First-principles data

1. orthorhombic Hf2TiN3 in Immm, No. 71: PET-MAD-S 1.6 (machine-learned potential) volume 11 Å³/atom
2. cubic InTiF4 in P-43m, No. 215, (110) surface plane, 7.3-Å-thick slab: GGA-PBE largest spin moment on one atom 0.632 μB
3. monoclinic ordered Zr0.5Ti0.5S2 in P21/m, No. 11, (010) surface plane, 5.6-Å-thick slab: GGA-PBEsol ionization energy 6.0 eV
4. monoclinic Ga3AlAs2Bi2 in Pm, No. 6: PBE+D3(BJ) density of states within about 0.4 eV of the Fermi level 0.113 states/eV per atom
5. orthorhombic PtPdSi2 in Pmc21, No. 26, (010) surface plane, 11.9-Å-thick slab: GGA-PBE work function 4.8 eV
6. hexagonal ordered Mg0.5Cd0.5Se in P63mc, No. 186: GGA-PBE lattice constant a 4.316 Å, lattice constant c 14.06 Å
7. cubic PdRu3 in Pm-3m, No. 221, (111) surface plane, 13.1-Å-thick slab: GGA-PBEsol (remark: doubtful) density of states within about 0.2 eV of the Fermi level 1.296 states/eV per atom
8. trigonal tellurium (Te) in P3121, No. 152, substitutional arsenic dopant, sublattice concentration 1/27: GGA-PBEsol (remark: doubtful: it includes the strain energy of another functional's geometry) substitution energy 0.3 eV
9. Na3PS4, (001) film, about 14 Å thick (on the ordered crystal's own axes), with Te for the outermost S: HSE06@PBE ionization energy 6.1 eV
10. CoNiCu, slab cut parallel to the (100) plane, ~12 Å slab cut parallel to {0001} of the hexagonal parent structure, with Rh occupying the outermost Co sites: GGA-PBEsol mean distance to the nearest neighbour 2.426 Å, height between the outermost atoms 10.41 Å, distance from a replaced site to the nearest atom of the rest of the film 2.477 Å
11. ZnBi2Se4 in R-3m, sheet, 1 layer: PET-OMAD-S+D3(BJ) (machine-learned potential) energy of formation -0.3 eV/atom
12. B1 lanthanum monotelluride, (001) surface plane, 16.2-Å-thick slab: GGA-PBE density of states within about 0.2 eV of the Fermi level 0.661 states/eV per atom
13. GeSb2Te4 in R3m, sheet, 2 layers: rVV10 (remark: doubtful) work function 5.4 eV
14. cubic titanium carbide, scandium-for-titanium substitution, sublattice concentration 1/16: GGA-PBEsol substitution energy 1.3 eV
15. rhombohedral InAlO3 in R32, No. 155, nitrogen-for-oxygen substitution (next to 2 Al and 2 In), sublattice concentration 1/24: HSE (remark: doubtful) calculated widest gap near the Fermi level 2.360 eV
16. tetragonal YPtCd in I4mm, No. 107: PET-OMat-S (machine-learned potential) volume 21 Å³/atom